First-principles data

According to r2SCAN+rVV10, a parallel bilayer of Bi2Se3 with its upper layer shifted 7/12 of the cell's long diagonal from AbCaB BcAbC stacking (sites lettered from the bottom, anions in capitals, AbCaB CaBcA is at 1/3) (remark: not checked against measurements) has an energy relative to AbCaB CaBcA stacking of 29.53 meV per unit cell and an interlayer spacing between the facing atomic planes of 3.062 Å.